1. triclinic Mg2B2O5: r²SCAN elastic constant (C45) -14.6 GPa, elastic constant (C46) 11.4 GPa, elastic constant (C56) -8.0 GPa
2. Sr3Ir2In3 (C2/m): r²SCAN resistivity times mean free path along worst axis 70.9 ×10⁻¹⁶ Ω m²